1. Ca1 Ge2 P2 (R3̄m, No. 166): r2SCAN+rVV10 electronic density of states near the Fermi level (within about 0.4 eV) 0.100 states/eV per atom
2. Au2 Ga1 Zr1 (Fm3̄m, No. 225): PET-MAD-S 1.6 (machine-learned potential) elastic modulus C11 113.4 GPa, elastic modulus C12 123.5 GPa, elastic modulus C44 6.21 GPa